DFT results

crystal & symmetry & system & method & softest optical mode frequency at q = 0 (negative if unstable) [cm⁻¹] \\
\hline
Li4BaAs2 & R-3m & - & DFT-PBEsol & 77.27 \\
SnAg7 & Fm-3m, #225 & (111) biaxial strain, ε = +0.5% & GFN1-xTB (tight binding) & 68.26 \\